NaCuO (space group P4/mmm), temperature: 300 | Boltzmann equation in PET-MAD, on a structure that the potential relaxed and DFT didn't | average phonon thermal conductivity at 300 K from Boltzmann transport with an ML potential: 10.04 W/(m K) | phonon thermal conductivity in the direction of highest conductivity at 300 K from Boltzmann transport calculations with an ML potential: 23.29 W/(m K) | smallest eigenvalue of κ_lat (ML potential, phonon BTE, T = 300 K): 3.42 W/(m K) | lattice thermal conductivity anisotropy ratio κ_max/κ_min at 300 K (BTE, machine-learned potential): 6.81 | orientation-averaged phonon thermal conductivity at 300 K excluding phonon-isotope scattering (BTE with MLIP force constants): 10.11 W/(m K) | MLIP-BTE average phonon linewidth normalized by frequency at 300 K: 3.1 %
Cs3Ba2SbBr4 (space group R-3m), temperature: 300 | Boltzmann equation in PET-MAD, on a structure that the potential relaxed and DFT didn't | average phonon thermal conductivity at 300 K from Boltzmann transport with an ML potential: 0.41 W/(m K) | phonon thermal conductivity in the direction of highest conductivity at 300 K from Boltzmann transport calculations with an ML potential: 0.44 W/(m K) | smallest eigenvalue of κ_lat (ML potential, phonon BTE, T = 300 K): 0.35 W/(m K) | lattice thermal conductivity anisotropy ratio κ_max/κ_min at 300 K (BTE, machine-learned potential): 1.27 | orientation-averaged phonon thermal conductivity at 300 K excluding phonon-isotope scattering (BTE with MLIP force constants): 0.41 W/(m K) | MLIP-BTE average phonon linewidth normalized by frequency at 300 K: 7.1 %
ordered Rb0.75Li0.25BeAs (space group Cm), temperature: 300 | Boltzmann equation in PET-MAD, on a structure that the potential relaxed and DFT didn't | average phonon thermal conductivity at 300 K from Boltzmann transport with an ML potential: 1.32 W/(m K) | phonon thermal conductivity in the direction of highest conductivity at 300 K from Boltzmann transport calculations with an ML potential: 3.14 W/(m K) | smallest eigenvalue of κ_lat (ML potential, phonon BTE, T = 300 K): 0.33 W/(m K) | lattice thermal conductivity anisotropy ratio κ_max/κ_min at 300 K (BTE, machine-learned potential): 9.50 | orientation-averaged phonon thermal conductivity at 300 K excluding phonon-isotope scattering (BTE with MLIP force constants): 1.33 W/(m K) | MLIP-BTE average phonon linewidth normalized by frequency at 300 K: 4.1 %
CrVO4-type thallium(III) phosphate, temperature: 300 | Boltzmann equation in PET-MAD, on a structure that the potential relaxed and DFT didn't | average phonon thermal conductivity at 300 K from Boltzmann transport with an ML potential: 2.82 W/(m K) | phonon thermal conductivity in the direction of highest conductivity at 300 K from Boltzmann transport calculations with an ML potential: 3.63 W/(m K) | smallest eigenvalue of κ_lat (ML potential, phonon BTE, T = 300 K): 1.85 W/(m K) | lattice thermal conductivity anisotropy ratio κ_max/κ_min at 300 K (BTE, machine-learned potential): 1.96 | orientation-averaged phonon thermal conductivity at 300 K excluding phonon-isotope scattering (BTE with MLIP force constants): 2.82 W/(m K) | MLIP-BTE average phonon linewidth normalized by frequency at 300 K: 3.7 %